We ran RPBE//r²SCAN+rVV10 on the etch step (*O)3Si(OH) + HF(g) + HF(g) → (*O)2SiF(OH) + *OH + HF(g) (HF breaking the Si-O back bond, with a second HF as the proton's relay) on amorphous SiO₂ carrying 2.1 O-bound trimethylsilyl groups and 2.1 OH on each square nanometer (Si center with Si-O distances of 1.60, 1.61, 1.62 and 1.65 Å before reaction, 1.60 Å bond cleaved, 1.45 nm² simulation cell) (remark: not checked against measurements; a better way to the gas may need less; one patch of a glass that a learned potential made; one site of one small amorphous model) and found that its E_des of the gaseous product is 0.13 eV.